With DFT (PBE), we obtain for Tl<sub>2</sub>Te<sub>5</sub> in No. 87 (remark: doubtful) an electron band mass of 0.14 m_0.
With rev-vdW-DF2, we obtain for a two-dimensional structure of WMo<sub>3</sub>O<sub>12</sub> (uniaxial ΔL/L<sub>0</sub> = +2% along the in-plane direction orthogonal to a shortest lattice vector) a computed electronic band gap of 0.00 eV.